When the complex formed by a H interstitial and Zn incorporated on the Al sublattice in wurtzite AlN (charge +1, spin 1/2, about Cs symmetry, nucleus: Al with 4 N at 1.86 to 1.94 Å, 1.94 Å from the atom with the most spin) is calculated with PBEsol on HSE06 geometries (remark: the isotropic part lacks core polarization), the isotropic ²⁷Al HFCC is -11.8 MHz and the ²⁷Al anisotropic hyperfine constant b (A∥ = a + 2b) is 0.66 MHz.
We ran DFT-HSE06 on Re on Al's site in α-Al2O3 (R-3c) (charge -1, spin 1/2, about C1 symmetry, nucleus: Al with 6 O at 1.85 to 2.00 Å, 3.55 Å from the atom with the most spin) (remark: the isotropic part lacks core polarization) and found that its isotropic ²⁷Al HFCC is 18.0 MHz and its ²⁷Al anisotropic hyperfine constant b (A∥ = a + 2b) is 1.29 MHz.